Computed values

* cubic Cd3HgTe4 (P-43m), temperature: 300, mass of: Hg, mass: 112.4: Boltzmann equation in r2SCAN+rVV10, with Hg's mass set to 112.4 share of the lattice thermal conductivity that is tunnelling between modes at 300 K by the Boltzmann equation in r2SCAN, with one element's mass changed 6.68 %, share of the heat-carrying phonons' scattering that is by four-phonon collisions at 300 K by the Boltzmann equation in r2SCAN, with one element's mass changed 38.0 %, free path beyond which half of the heat is carried at 300 K by the Boltzmann equation in r2SCAN, with one element's mass changed 32.6 nm, lattice thermal conductivity along a at 300 K by the Boltzmann equation in r2SCAN, with one element's mass changed 1.79 W/(m K), lattice thermal conductivity along b at 300 K by the Boltzmann equation in r2SCAN, with one element's mass changed 1.79 W/(m K), lattice thermal conductivity along c at 300 K by the Boltzmann equation in r2SCAN, with one element's mass changed 1.79 W/(m K)